Simulation summary

With DFT-PBE, we obtain for Ti2PbBaO6 in #25 ([001] axis strained uniaxially by -1%) a calculated min. direct gap of 2.146 eV.
Calculations on cubic TiS2 (+2.25% equibiaxial strain in (001), other strain components zero) with PET-OMAD-S+D3(BJ) (machine-learned potential) yield a strain energy of 6.477 meV atom⁻¹ and an average of the two in-plane principal stresses (tension taken as positive) of 2.592 GPa.